Simulation summary

Within r²SCAN on r²SCAN+rVV10 geometries, a surface Zn atom (bonded to 3 O, and to Cl of the adsorbate; 1.7 Å below the adsorbate-free surface's top heavy atom) beside intact adsorbed ZrCl4 on clean surface of InGaZnO4 in the amorphous phase (0.86 nm⁻² coverage) (remark: one small patch, and a learned potential made the glass) is found to have a net Bader charge of the zinc atom in the ground state of 1.25 e and a Bader charge of Zn with the core hole (hole charge included) of 1.83 e.
Within LAK on r²SCAN geometries, an H atom (neighbours Zn at 1.74 Å (which has 3 O), In at 1.90 Å (5 O); nearest O at 2.46 and 2.48 Å) at an O vacancy holding one H (charge -1; as H on metal; the missing O was bonded to 3 In and 1 Zn; nearest metals Zn at 1.8 Å, In at 1.8 Å, In at 2.2 Å, Zn at 2.9 Å and In at 3.2 Å) in amorphous indium zinc oxide with an atomic In:Zn ratio of 2:1 (remark: such values missed their lab check, which had only other elements; a learned potential made the glass; it may ionize in a larger cell; metals trap two of the electrons, and in HSE06 such forms are almost never as stable as charge +1) is found to have a ²H QCC (C_Q) of 0.054 MHz and a ηQ of 0.39.